Computed values

We ran r²SCAN on the (11-20) surface of HgGaSbTe [R3m] (8.9 Å film) and found that its conduction band minimum below the vacuum level is 4.1 eV.